We ran transition-state theory on rev-vdW-DF2//r²SCAN+rVV10 on the reaction H* + H* → H2(g) (recombinative desorption) at neighbouring atoms of two dimers in one row (Si-H and Si-H) on Si(001)-2×1 surface with a single subsurface Ge atom beneath the reactive site, otherwise clean (2.36 nm² cell) (remark: r2SCAN+rVV10 missed its lab check on barriers; a bare dimer is flat rather than buckled in some state) and found that its log10[k(400 °C)/s⁻¹] is -0.5, its log10[k(600 °C)/s⁻¹] is 2.9, its log10[k(800 °C)/s⁻¹] is 5.0 and its log10[k(1000 °C)/s⁻¹] is 6.5. When the reaction N-H* + Hf(NEtMe)4 → N-Hf(NEtMe)3* + HNEtMe (first ligand exchange) on Si(100)-(2×1), with one NH2 and one H on each dimer, and every NH2 on the same side of the row (1.18 nm² cell) is calculated with transition-state theory on r²SCAN+rVV10 (remark: this method missed its lab check on barriers; crowded by its periodic images), the log10[k(100 °C)/s⁻¹], starting from the adsorbed state is 8.8, the log10[k(200 °C)/s⁻¹], starting from the adsorbed state is 9.6, the log10[k(300 °C)/s⁻¹], starting from the adsorbed state is 10.1 and the log10[k(400 °C)/s⁻¹], starting from the adsorbed state is 10.5. When the reaction O-H* + SiH3Me → O-SiH2Me* + H2 (first ligand exchange) on OH-functionalized amorphous SiO2 (4.1 groups/nm²) (1.45 nm² cell) is calculated with transition-state theory on HSE06-D3(BJ)//r²SCAN+rVV10 (remark: r2SCAN+rVV10 missed its lab check on barriers; one patch of a glass that a learned potential made), the base-10 log of the elementary-step rate constant, in s⁻¹, from the adsorbed initial state at 300 °C is -2.1 and the base-10 log of the elementary-step rate constant, in s⁻¹, from the adsorbed initial state at 400 °C is -0.1.